Calculated properties

H_i in low-density a-InGaZnO$_{4}$ (ρ = 5.24 g/cm³), structure 6, 168 atoms per cell, E$_{F}$ = E$_{C}$, μ = ½E(H$_{2}$) by HISS (remark: a learned potential made the glass; not checked against measurements; includes a lasting rearrangement of the glass) → formation energy at the most stable site (charge -1, as a hydroxyl beside two trapped electrons) -0.44 eV